| formula | space group | case | functional | remark | result |
|---|---|---|---|---|---|
| Ni on the Si sublattice at the (113) twin in C54 TiSi2 | - | 2.79 solutes/nm², a < b < c setting | r2SCAN meta-GGA | the solute changed the boundary's structure | shortest Ni-Si distance 2.26 Å; shortest Ni-Ti distance 2.63 Å; Bader charge of the Ni solute -0.95 e; expansion normal to the boundary, relative to the clean one -0.17 Å |
| gas-phase reaction Pt(CH2CHCH2)2 + CH3CH2OH → Pt(CH2CHCH2)(CH3CH2O) + CH3CHCH2 | - | - | PBE0-D3(BJ)//ωB97X-D3(BJ) | the same calculation in ωB97M-V missed its lab check on activation energies; the saddle lies below the separated products | activation enthalpy at 298 K (from separated reactants, singlet path) 49.2 kJ/mol |
| Si(111), with one H on each top Si atom | - | one impact of a neutral 25 eV Ar atom, incident along the normal, on a line that passes 1.72 Å from H 1.5 Å above the top and 1.72 Å from Si at the top, slab at 0 K, at the moment of the greatest force on the projectile | r²SCAN molecular dynamics | one trajectory, not a mean | force on the projectile 17.1 eV/Å; distance from the projectile to the nearest Si atom 1.75 Å; depth of the projectile (below the host's highest atom, negative above it) 2.40 Å; kinetic energy of the projectile 3.58 eV |
| N,N'-dimethylacetamidinate transfer from adsorbed Al(N(CH3)2)(Me-amd) to the Al/Ru-terminated RuAl(110) surface leaving adsorbed Al(N(CH3)2) | - | Me-amd: N,N'-dimethylacetamidinate | rev-vdW-DF2 | this method missed its lab check | activation barrier from the adsorbed reactant 0.60 eV |
| 2H-WS2 (space group P63/mmc) with Mn replacing 4.17% of the W atoms (7.7×10²⁰ cm⁻³) | - | bulk layered, fixed cell of the undoped crystal (r2SCAN+rVV10), periodic neutral dopants, C2v site, SOC excluded | LAK on r²SCAN+rVV10 geometries | not checked against measurements; another form is close in energy, and other methods may prefer it | energy of the conduction valley at 0.25 of the way from K to H relative to the band edge (undoped host) 0.164 eV; change on doping in the energy of the conduction valley at 0.25 of the way from K to H relative to the band edge -0.051 eV |
| free-standing (100) slab of polar orthorhombic (Pca21) ZrO2 with 6 cation layers | - | P ∥ c, bare 1×2 slab cell, 2 Ga-for-Zr substitution(s) and 1 O vacancy per 51 Å², dopants mid-film | r²SCAN+rVV10 | not checked against measurements; the doped film is only metastable | solution energy (taking up β-Ga2O3 and giving off monoclinic ZrO2) 1.060 eV per Ga; magnitude of the change on doping in the vacuum-level step 0.67 eV |
| cubic tungsten (W) | Im-3m | randomly placed Cu atoms on W sites, concentration of 3.0 per 100 host sites, no thermal vibrations, isotropic average | LDA + Kubo-Greenwood on PBEsol geometries | spin-orbit coupling, which is left out, would probably raise it | residual resistivity 22.1 μΩ cm; residual resistivity per defect concentration 7.4 μΩ cm per % of sites |
| otherwise hydrogen-covered AlN(0001) surface | - | reaction H2(g) + C2H5* → H* + C2H6(g) (exchange with a surface group; the molecule's H atom bonds to the surface group's C atom, and the rest of the molecule stays on the surface) at a surface Al atom, H-covered to 0.75 monolayer, next to an H-covered Al, 1.00 nm² periodic surface cell | transition-state theory on rev-vdW-DF2//r²SCAN+rVV10 | not checked against measurements; a higher saddle may lie on the way | log10 of the rate of crossing the barrier in s⁻¹ (from the gas at 1 Torr, per free site, 1100 °C) 2.0; log10 of the rate of crossing the barrier in s⁻¹ (from the gas at 1 Torr, per free site, 1350 °C) 2.4; log10 of the rate of crossing the barrier in s⁻¹ (from the gas at 1 Torr, per free site, 1600 °C) 2.7 |
| TaSi2 | P6222 | S migration by the interstitial mechanism, at rest S takes a site of Si and pushes that atom out | r2SCAN meta-GGA | not checked against measurements; reaching this path from the most stable site may cost more | migration barrier for diffusion in three dimensions (without zero-point energy) 0.81 eV; migration barrier for diffusion in three dimensions (with zero-point energy) 0.81 eV |
| germanium (Ge) | - | Bi–As defect pair (Bi_Ge–As_Ge), net spin moment: 1 μB for charge +1, 0 μB for charge 0 | HISS | one charge is never the lowest (negative U); it has rearranged away from the named sites | mass-weighted displacement ΔQ between the charge states (+1/0) 9.26 amu^½ Å; largest displacement of an atom between the charge states (+1/0) 0.86 Å |
| O vacancy near the interface of amorphous SiO2 on one-layer MoS2 | - | 7.3 Å deep in the a-SiO2 layer measured from interface 2, bonded to 2 Si | TASK | one site in one model; not converged with the cell's size; the same calculation in HSE06 missed its lab check | effective correlation energy U (charge +1) -2.38 eV |
| regular Si-Si bond with added 2 F near the interface of SiO2 on Si0.75Ge0.25(001) strained to Si | - | at a depth of 1.5 Å in the Si0.75Ge0.25 from interface 1 | HSE06 hybrid DFT | one site in one model; its depth differs with its charge | net spin moment (charge state 0) 0.00 μB |
| WF6(a) → WF5(a) + F(a) on Si-terminated t-WSi2(112) predosed to a coverage of 6.4 Cl atoms/nm² | - | cell cross-section 1.24 nm^2 | harmonic transition-state theory on optB88-vdW//rev-vdW-DF2 | the same calculation in rev-vdW-DF2 missed its lab check on clean surfaces' barriers; the surface itself rearranges; the layer has a lower arrangement that the search missed; may include a further rebuilding of the surface; may be too fast, as any rise to the separated fragments isn't counted | log10 of the forward rate constant in s⁻¹ (200 °C) 6.3; log10 of the forward rate constant in s⁻¹ (300 °C) 7.3; log10 of the forward rate constant in s⁻¹ (400 °C) 8.0 |
| H2O2 on the clean bixbyite Y2O3(111) surface | - | coverage 0.52 × 10¹⁴ cm⁻², molecular state | r²SCAN+rVV10 | at best metastable, as a reacted form is lower in r2SCAN+rVV10 | deformation energy of the surface 0.07 eV; deformation energy of the adsorbate 0.09 eV; interaction energy of the deformed adsorbate and surface -1.53 eV; nonlocal dispersion term of the adsorption energy -0.14 eV; zero-point energy change on adsorption 0.06 eV; highest harmonic wavenumber of the adsorbate 3392 cm-1 |
| S substituting for O near the interface of amorphous HfO2 on single-layer MoS2 | - | 0.9 Å deep in the a-HfO2 layer measured from interface 2, bonded to 3 Hf | HSE06+D3(BJ) | one site in one model; a metastable level; includes a wider rearrangement of the stack; not converged with the cell's size; this method missed its lab check | transition level above valence band of monolayer MoS2 (+4/+3) 1.48 eV; transition level below conduction band of monolayer MoS2 (+4/+3) 0.64 eV; transition level above valence band of amorphous HfO2 (+4/+3) 2.39 eV; transition level below conduction band of amorphous HfO2 (+4/+3) 3.17 eV |
| Si3N4 (amorphous, surface NH2: 4.3 nm⁻², surface NH: 4.3 nm⁻²) | - | etch step (*N)2(*NH)Si(OH) + H2O(g) → (*N)2Si(OH)2···*NH2 (H2O adding across the Si-N back bond (to *NH)), initial d(Si–O) = 1.64 Å and d(Si–N) = 1.71, 1.79, 1.86 Å at the reacting Si, cell area 1.16 nm² | RPBE//r²SCAN+rVV10 | not checked against measurements; its edge-sharing tetrahedra may be unusually reactive; one patch of a glass that a learned potential made; one site of one small amorphous model; other bonds change too; the surface is metastable, as it has a lower form | reaction energy (from the separated reactants to the product) -0.62 eV |
| initially bare Ag(111), after adsorbing 1.2 H per nm² | - | 0.86 nm² cell | RPBE//r²SCAN+rVV10 | r2SCAN+rVV10 missed its lab check on level shifts | work function 4.29 eV; change in work function from the unmodified surface 0.03 eV |
| 4H-SiC | P63mc | Sc on Si's site next to Si on C's site, 4H polytype, charge 0, spin 1/2, on the quasi-cubic site of C and the quasi-cubic site of Si, about C3v symmetry, nucleus: C with 4 Si at 1.86 to 1.89 Å, 3.18 Å from the atom with the most spin, mean of 6 alike | DD-PBE0 on HSE06 geometries | - | isotropic ¹³C hyperfine coupling a -1.20 MHz; axial ¹³C hyperfine coupling b (A∥ = a + 2b) -0.20 MHz; net spin on the atom (in its Voronoi cell) -0.001 electrons |
| C | P63/mmc | graphitic structure, in shear on (10-10) along [-12-10], other stresses relaxed | r²SCAN+rVV10 | past the first instability in r2SCAN+rVV10 | gap between the layers (at 1.4% shear strain) 3.334 Å; gap between the layers (at 3.5% shear strain) 3.334 Å; gap between the layers (at 7% shear strain) 3.332 Å; gap between the layers (at 10.5% shear strain) 3.329 Å; gap between the layers (at 14% shear strain) 3.329 Å; gap between the layers (at 17.5% shear strain) 3.312 Å |
| Me-amd adsorbed on Al/Cu-terminated η2-CuAl(001) (axes b < c < a) | - | Me-amd: N,N'-dimethylacetamidinate | r²SCAN+rVV10//rev-vdW-DF2 | the same calculation in rev-vdW-DF2 missed its lab check | formation energy (against CH4(g), NH3(g) and H2(g)) 2.59 eV |
| amorphous C96H54 (a-C:H, [H] = 36 at.%) | - | reaction C=C + HCl → C(Cl)-CH of one molecule with one C=C bond, at one 1.34 Å bond picked for a low transition state, with the attacked C bonded to 3 C, and the double bond's other C to 1 H and 2 C at angles of 119° and 126° to the bond | PBE0-D3(BJ) on r²SCAN+rVV10 geometries | the same calculation in r2SCAN+rVV10 missed its lab check on reaction energies; the glass is a bond-switching model | reaction energy (from the free gas and the empty glass, negative if favourable) -0.51 eV |
| monoclinic YAl3N4 | Cm | Ag-for-Al substitution (Ag_Al), chemically ordered alloy, 2a site, 4 N neighbors, mean bond length 1.96 Å | r2SCAN meta-GGA | - | distance from the Ag atom to its nearest neighbour, N (charge +4) 2.13 Å; displacement of the Ag atom from the lattice site (charge +4) 0.70 Å; distance from the Ag atom to its nearest neighbour, N (charge +3) 2.20 Å; displacement of the Ag atom from the lattice site (charge +3) 0.87 Å; distance from the Ag atom to its nearest neighbour, N (charge 0) 2.27 Å; displacement of the Ag atom from the lattice site (charge 0) 0.14 Å |
| gaseous V(NMe2) | - | name: (dimethylamido)vanadium | G0W0@ωB97X-D3(BJ)//ωB97X-D3(BJ) | not checked against measurements | binding energy of occupied level 7 (counted from the highest, with levels of like energy grouped) 13.6 eV; binding energy of occupied level 8 (counted from the highest, with levels of like energy grouped) 14.8 eV; binding energy of occupied level 9 (counted from the highest, with levels of like energy grouped) 15.2 eV; binding energy of occupied level 10 (counted from the highest, with levels of like energy grouped) 15.5 eV; binding energy of occupied level 11 (counted from the highest, with levels of like energy grouped) 19.6 eV; binding energy of occupied level 12 (counted from the highest, with levels of like energy grouped) 22.6 eV |
| monoclinic zirconia | - | Ti–Ge defect pair (Ti_Zr–Ge_Zr), charge -2, atom: Ti with 7 O at 1.85 to 2.37 Å, part of the defect | HSE06 ΔSCF on r²SCAN geometries | such values missed their lab check, which had only other elements; less sure, as charge may have moved towards the hole | core-level Ti 2p binding-energy shift (relative to Ti on Zr's site at charge 0) -1.22 eV |
| amorphous Al2O3 with 7.2 OH per nm² | - | C atom (bonded to 3 H and N; one of 8 alike) of intact adsorbed Zr(NMe2)4, coverage 0.45 per nm² | HSE06 ΔSCF on r²SCAN+rVV10 geometries | its lab check passed, but had no case like this; one small patch, and a learned potential made the glass; the surface is metastable, as it has a lower form; at best metastable, as a reacted form is lower | core-level C 1s binding energy (from the vacuum level of the adsorbate-free surface, calibrated to one measured line) 290.52 eV |
| gas-phase reaction TiH2F2 + H2 → TiH3F + HF | - | - | r²SCAN-D4//ωB97X-D3(BJ) | the same calculation in ωB97M-V missed its lab check on transition metals' reaction enthalpies | reaction enthalpy at 298 K 238.4 kJ/mol |
| amorphous-phase InGaZnO4 with a clean, unfunctionalized surface | - | etch step *GaF + HF(g) → *GaF-F + H (on 1 O), where F is shared with In (HF splitting its H-F bond; once the site has reacted with 1 HF), at a site with one Ga that starts bonded to O at 1.87, O at 1.89, O at 1.90, O at 1.94 and F at 2.20 Å, 1.16 nm² cell | r²SCAN+rVV10 | one patch of a glass that a learned potential made; the reference surface relaxed to a lower form; the saddle covers only a later part of the step | change in the cell's outward dipole (at the transition state, from the surface before the step) -0.26 e Å |
| amorphous In-Ga-Zn oxide (In:Ga:Zn = 2:3:1) | - | 12 O atoms (those within 4 Å of the defect) at an O vacancy (charge +2; the missing O was bonded to 1 In, 1 Ga and 1 Zn; nearest metals Zn at 2.3 Å, In at 2.4 Å, Ga at 2.6 Å, In at 3.0 Å and In at 3.2 Å) | r2SCAN meta-GGA | not checked against measurements; a learned potential made the glass; includes a lasting rearrangement of the glass; without the cell's charged background, about 0.2 eV higher per unit of positive charge | mean initial-state O 1s binding-energy shift (relative to the same atoms without the defect) 0.09 eV |
| a-Ga-Zn-O (cation ratio Ga:Zn = 5:1) | - | O atom (neighbours Ga at 1.84 Å (which has 4 O), Ga at 1.85 Å (4 O), Ga at 2.02 Å (4 O)), pristine structure from quench run 5, 1 eV line broadening, absolute energy scale set by the measured peak of ZnO | r²SCAN with half a core hole | such values missed their lab check; a learned potential made the glass | onset of the O K-edge absorption (where the cross-section reaches 0.25 Mb) 532.77 eV; centroid of the O K-edge absorption (over 528 to 548 eV) 539.20 eV; peak energy of the O K-edge absorption (1st of 4 peaks) 534.3 eV; peak energy of the O K-edge absorption (2nd of 4 peaks) 537.2 eV; peak energy of the O K-edge absorption (3rd of 4 peaks) 539.5 eV; peak energy of the O K-edge absorption (4th of 4 peaks) 545.0 eV |
| dissociation of adsorbed ZrI2 into ZrI* and I* on Al-terminated ZrAl3(110) (D0₂₃ structure) | - | - | harmonic transition-state theory on rev-vdW-DF2 | this method missed its lab check on barriers | log10 of the forward rate constant in s⁻¹ (200 °C) 5.5; log10 of the forward rate constant in s⁻¹ (300 °C) 6.6; log10 of the forward rate constant in s⁻¹ (400 °C) 7.4; log10 of the backward rate constant in s⁻¹ (300 °C, per site at unit coverages) 7.8 |
| cadmium telluride (CdTe) | - | Pd in an interstitial position (Pd_i) | G₀W₀@r²SCAN + r²SCAN+rVV10 relaxation energies | a lower state may be missing; spin-orbit coupling matters here, and is left out; less sure for a partly filled d or f shell; not converged with the cell's size; not checked against measurements | transition level above valence band (+1/0) 0.36 eV |
| N_O point defect close to the interface of amorphous HfO2 on amorphous In3GaZn2O8 | - | 6.4 Å from interface 1 in a-In3GaZn2O8, coordinated by 1 Ga, 2 In and 1 Zn | HSE06 hybrid DFT | one site in one model; a metastable level; the glass itself may hold the carrier; includes a wider rearrangement of the stack; this method missed its lab check; includes rebonding | vertical level above valence band of amorphous In3GaZn2O8 (charge 0 to +1) -0.07 eV; relaxation energy after the vertical transition (charge 0 to +1) 1.53 eV; mass-weighted displacement ΔQ between the charge states (+1/0) 12.0 amu^½ Å |